First-principles data

Task: estimate the HSE06 result for germanium substituting for carbon (site 1 of 5) in silicon carbide (P3m1) (1/35 substitution).
Answer: substitution energy 4.59 eV

Task: estimate the HSE06 result for the (110) surface of MgY2Au (P4/mmm) (12.9 Å thick film).
Answer: density of states within about 0.2 eV of the Fermi energy 0.723 states/eV per atom